Calculations on tetragonal Mg-Ag-Ga compound MgAg2Ga in P4/mmm with DFT (r2SCAN) yield a mean Bader effective charge Q_B of Mg of 1.59 e, a mean Bader effective charge Q_B of Ag of -0.67 e and a mean Bader effective charge Q_B of Ga of -0.25 e. With DFT (r2SCAN), we obtain for monoclinic Mg3Pd7As4 (magnesium palladium arsenide) in C2/m a small-sphere absorption in water over the 400–700 nm range of 19 μm²/μm³ and a small-sphere absorption in water over the 700–1350 nm range of 5.8 μm²/μm³.